Computed values

Within r2SCAN meta-GGA, monoclinic Ba$_{3}$Sc$_{2}$Bi$_{4}$ [C2/m] ((100) biaxial strain, ε = -1.5%) (remark: doubtful) is found to have a hole effective mass (harmonic mean over directions) of 0.877 m₀.
Within r2SCAN+rVV10, monoclinic SnPt$_{3}$S$_{8}$ [C2/m] ((100) biaxial strain, ε = -1.2%) (remark: doubtful) is found to have a hole effective mass (harmonic mean over directions) of 0.913 m₀.
kesterite ZnCu2GeS4 was studied in AM05, where its hole effective mass (harmonic mean over directions) equals 0.360 m₀.
monoclinic SrMg$_{2}$F$_{6}$ [C2/m] was studied in r2SCAN meta-GGA (remark: doubtful), where its hole effective mass (harmonic mean over directions) equals 4.503 m₀.
Within DFT-LDA, rhombohedral CsSrCaO$_{6}$Br [R3] (remark: doubtful) is found to have a hole effective mass (harmonic mean over directions) of 3.545 m₀.
Ba2BiAsO6 [Fm-3m] was studied in LDA (VWN) (remark: doubtful), where its hole effective mass (harmonic mean over directions) equals 0.745 m₀.
Within r2SCAN+D3(BJ), SbAlI6 [C2/m] (remark: doubtful) is found to have a hole effective mass (harmonic mean over directions) of 1.545 m₀.
davemaoite (CaSiO$_{3}$) [Pm-3m] (P = 6 GPa) was studied in r2SCAN meta-GGA, where its hole effective mass (harmonic mean over directions) equals 0.872 m₀.
cubic Cs$_{2}$ScAgCl$_{6}$ [Fm-3m] was studied in DFT (PBEsol), where its hole effective mass (harmonic mean over directions) equals 0.846 m₀.
Within DFT (PBEsol), LaAlGa2O6 [R-3] is found to have a hole effective mass (harmonic mean over directions) of 1.655 m₀.
trigonal PbBeZn$_{2}$Te$_{4}$ [P3m1] was studied in r2SCAN+D3(BJ), where its hole effective mass (harmonic mean over directions) equals 0.353 m₀.
Within r2SCAN meta-GGA, BaSr2Mg3O6 [C2] (+3% shear strain between [100] and [010]) is found to have a hole effective mass (harmonic mean over directions) of 2.905 m₀, a total energy per atom referenced to zero strain of 1.875 meV/atom and a shear stress τ of 1.264 GPa.
Within rev-vdW-DF2, trigonal ordered SnS$_{1.5}$Se$_{0.5}$ [P3m1] ((0001) biaxial strain, ε = +1%) is found to have a hole effective mass (harmonic mean over directions) of 0.464 m₀, a total energy per atom referenced to zero strain of 2.020 meV/atom and a mean in-plane normal stress in the tension-positive convention of 1.331 GPa.
Within r2SCAN meta-GGA, cubic Tl$_{3}$AsO$_{4}$ [P-43n] is found to have a hole effective mass (harmonic mean over directions) of 0.717 m₀.
Within r2SCAN meta-GGA, MgLa2SiS6 [R-3] is found to have a hole effective mass (harmonic mean over directions) of 0.576 m₀, a G$_{H}$ of 19.37 GPa, a Young's modulus (Voigt–Reuss–Hill average) of 53.13 GPa, a C$_{11}$ of 119.0 GPa and a C$_{12}$ of 61.29 GPa.
Within DFT-LDA, rhombohedral SrPdCl$_{6}$ [R-3] is found to have a hole effective mass (harmonic mean over directions) of 2.141 m₀, a G$_{H}$ of 10.90 GPa, a Young's modulus (Voigt–Reuss–Hill average) of 30.10 GPa, a C$_{11}$ of 62.28 GPa and a C$_{12}$ of 35.21 GPa.
GaAlP2 [P3m1] (-1% biaxial strain in the (0001) plane) was studied in GLLB-SC, where its hole effective mass (harmonic mean over directions) equals 0.368 m₀.
monoclinic ordered BiSe$_{1.75}$S$_{0.25}$ [Cm] was studied in optB88-vdW (remark: doubtful: the differences between the cells may be largely numerical noise or rounding), where its hole effective mass (harmonic mean over directions) equals 0.242 m₀.
Within r2SCAN meta-GGA, cubic NaCaPbNbO$_{6}$ [F-43m] (remark: doubtful) is found to have a hole effective mass (harmonic mean over directions) of 1.475 m₀.
triclinic C$_{6}$H$_{8}$Al$_{2}$O$_{4}$ [P-1] (+2% [001] uniaxial strain, lateral dimensions fixed) was studied in rVV10 (remark: doubtful), where its hole effective mass (harmonic mean over directions) equals 1.263 m₀.
Within rev-vdW-DF2, AlB5N4P2 [P-6m2] (remark: doubtful) is found to have a hole effective mass (harmonic mean over directions) of 0.498 m₀.
Within r2SCAN+D3(BJ), C5H8NO3PSe [P21/c] (remark: doubtful) is found to have a hole effective mass (harmonic mean over directions) of 5.037 m₀.
post-aragonite CaCO$_{3}$ (P = 8 GPa) was studied in DFT (PBEsol), where its hole effective mass (harmonic mean over directions) equals 1.287 m₀.
monoclinic CoPSe$_{4}$ [C2/m] was studied in r2SCAN+rVV10 (remark: doubtful: the gap is so narrow that the bands may be inverted), where its hole effective mass (harmonic mean over directions) equals 0.630 m₀.
Within DFT-LDA, monoclinic ordered ZnSe$_{0.2}$Te$_{0.8}$ [Cm] (+2% uniaxial deformation along [001]) is found to have a hole effective mass (harmonic mean over directions) of 0.186 m₀, a total energy per atom referenced to zero strain of 2.647 meV/atom and a σ$_{uniaxial}$ (tensile > 0) of 1.610 GPa.
Within r2SCAN+D3(BJ), cubic Li$_{3}$GaN$_{2}$ [Ia-3] ((110) biaxial strain, ε = -3%) is found to have a hole effective mass (harmonic mean over directions) of 0.746 m₀.
Within vdW-DF2, Ruddlesden-Popper Ba$_{2}$ZrO$_{4}$ [I4/mmm] (shear strain of +4.5% between the [001] and [100] directions) (remark: doubtful) is found to have a hole effective mass (harmonic mean over directions) of 1.843 m₀.
Within DFT (PBEsol), orthorhombic ordered YSc$_{0.5}$In$_{0.5}$N$_{2}$ [Fmmm] is found to have a hole effective mass (harmonic mean over directions) of 0.412 m₀ and an energy difference ΔE with respect to the Pmmm ordered configuration of -17.82 meV/atom.
Within r2SCAN+D3(BJ), monoclinic ordered ScAl$_{0.5}$In$_{0.5}$S$_{3}$ [Cm] is found to have a hole effective mass (harmonic mean over directions) of 0.722 m₀.
1T-Gd2CCl2 [P-3m1] was studied in TASK (remark: doubtful), where its hole effective mass (harmonic mean over directions) equals 1.223 m₀.
tetragonal AgBiSiSe$_{4}$ [I-4] was studied in MS2, where its hole effective mass (harmonic mean over directions) equals 0.486 m₀.
Within DFT (PBEsol), monoclinic ordered AlSe$_{0.5}$S$_{0.5}$ [P2/m] (remark: doubtful) is found to have a hole effective mass (harmonic mean over directions) of 0.761 m₀.